Calculated properties

compound & space group & theory & net magnetic moment [μB/atom] \\
\hline
Nb3P & P42/n & DFT (r2SCAN) & 0.00 \\